DFT results

[HSE06] cubic In2O3, Cd atom occupying an In lattice site, charge 0, spin 1/2, on the In site with 6 O at a mean 2.19 Å, about C2 symmetry, nucleus: In with 6 O at 2.13 to 2.23 Å, 2.22 Å from the atom with the most spin, mean of 2 alike: NQCC of ¹¹⁵In = 124 MHz, asymmetry parameter η = 0.71, ∫(ρ↑ − ρ↓) dV over the atom's Voronoi cell = -0.002 electrons, PAW-sphere s spin population of the atom = -0.003 electrons, PAW-sphere p spin population of the atom = -0.002 electrons, integrated d spin density inside the atomic PAW sphere = 0.001 electrons